Simulation summary

indium(III) phosphide, phosphorus–vacancy complex (P_In–V_In), charge 0, spin 1/2, about Cs symmetry, nucleus: P with 3 In at 2.51 to 2.53 Å, 3.92 Å from the atom with the most spin, mean of 2 alike by HSE06 (remark: a lower, rearranged state exists; the isotropic part lacks core polarization) => isotropic ³¹P hyperfine coupling constant 78.1 MHz, b(³¹P) (A∥ = a + 2b) 6.29 MHz